Crystal  Space group  Functional  Remark  E_mix (ref. VTe2 and VSe2, both C2/m) [meV per atom]
V3Te2Se4  Cm  LDA  doubtful: it includes the strain energy of another functional's geometry  -2.492